CaCuAs (space group P-62m, #189), (10-10) face, film thickness 17.5 Å | HSE06 | computed band gap 0.31 eV